First-principles data

Compound & Symmetry & Theory & Result \\
\hline
BrClLiNa & P6$_3$mc & r²SCAN+rVV10 & mean Bader basin volume (Na) 9.3 Å³; mean Bader basin volume (Li) 3.8 Å³; mean Bader basin volume (Br) 43.5 Å³; mean Bader basin volume (Cl) 38.0 Å³ \\
Sc3NiAu2Zn3 & P-62m & r²SCAN & mean Bader basin volume (Sc) 11.2 Å³; mean Bader basin volume (Ni) 17.0 Å³; mean Bader basin volume (Au) 27.6 Å³; mean Bader basin volume (Zn) 16.4 Å³ \\
Al$_4$CaLaNi$_2$ & Amm2 & r²SCAN & mean Bader basin volume (Ca) 14.6 Å³; mean Bader basin volume (La) 23.7 Å³; mean Bader basin volume (Ni) 27.4 Å³; mean Bader basin volume (Al) 15.4 Å³ \\
Os$_2$Pu & Fd-3m & r²SCAN & mean Bader basin volume (Pu) 17.9 Å³; mean Bader basin volume (Os) 18.1 Å³ \\